Calculations on an O atom (neighbours In at 2.09 Å (which has 6 O), In at 2.10 Å (6 O), In at 2.23 Å (6 O)) in amorphous phase of In-Ga-Zn-O with 5:1:6 cation stoichiometry (undefected host, quenched structure no. 6, broadening width 1 eV, energies corrected to reproduce the experimental peak in ZnO) with LAK with a full core hole on r2SCAN geometries (remark: not checked against measurements; a learned potential made the glass) yield an O K-edge absorption cross section at the 1st of 4 peaks of 0.99 Mb, a X-ray absorption cross-section σ at the 2nd of 4 O K-edge peaks of 0.65 Mb, an O K-edge XANES intensity at the top of peak 3 of 4 (as a cross section) of 0.79 Mb and a σ$_{abs}$ at the 4th of 4 O K-edge maxima of 0.44 Mb.